Simulation summary

We ran PBEsol (partly with r2SCAN force constants) + T-matrix and Boltzmann transport on rhodium on the carbon site in 4H-carborundum (P6₃mc) (4H structure, k site of the C sublattice, defect charge +1, 1e20 defects per cm³, phonon-carrier scattering excluded, isotropic average) (remark: the same calculation in r2SCAN missed its lab check on dopants that give free carriers; the defect's scattering is probably a little low; from a small supercell, whose images affect the defect strongly) and found that its κph at 300 K for a 20 nm phonon-boundary scattering length is 22.6 W/m-K, its κph at 300 K for a 100 nm phonon-boundary scattering length is 44.5 W/m-K and its κph at 300 K for a 1000 nm phonon-boundary scattering length is 68.0 W/m-K.